Computed values

Formula & Case & Method & Remark & Trap energy E$_{T}$ − E$_{V}$ for the +2/+1 transition, with respect to the GaN valence band [eV] & Trap energy E$_{T}$ − E$_{V}$ for the +1/0 transition, with respect to the GaN valence band [eV] \\
\hline
Si on Ga's site with added H near the interface of Si3N4 on the polar faces of GaN & in the GaN, 3.3 Å away from interface 1 with Si$_{3}$N$_{4}$, gallium face (0001) & DFT (r2SCAN) & one site in one model; the passivant doesn't stay bonded at the defect; its depth differs with its charge; the same calculation in HSE06 missed its lab check & 1.87 & 2.22 \\